DFT results

WMo3Se8 (P-6m2, No. 187), at 600 K by r2SCAN+rVV10 -> lattice thermal conductivity 17 W/mK, isotope-pure lattice thermal conductivity (LTC) 17 W/mK, lattice thermal conductivity at a grain size of 100 nm 9.7 W/mK, thermal diffusivity due to phonons 8.5 mm²/s, constant-volume heat capacity 1.96 MJ/(m³ K), heat-capacity-weighted anharmonic phonon linewidth as a percentage of frequency 0.61